DFT (r2SCAN) run on Ba2CaLaSb2 (#115) finished: volumetric mass density = 5.007 g/cm3, average nearest-neighbor distance = 3.477 angstrom, lattice parameter a = 4.968 angstrom, lattice constant c = 9.368 angstrom, average of the 8 shortest interatomic distances from the La site = 3.452 angstrom
r2SCAN+SOC run on TaPt (#123) finished: density of states N(E) averaged over approximately EF ± 0.2 eV = 0.519 states/eV per atom
PET-OMat-S (machine-learned potential) run on ordered Si0.5Ge0.5 (#199) finished: atomic volume = 20 Å³ per atom
hybrid DFT (HSE06) run on Sc3CdGa2 (#123) finished: min. optical phonon freq. at Γ (imag. as negative) = 92.87 cm^-1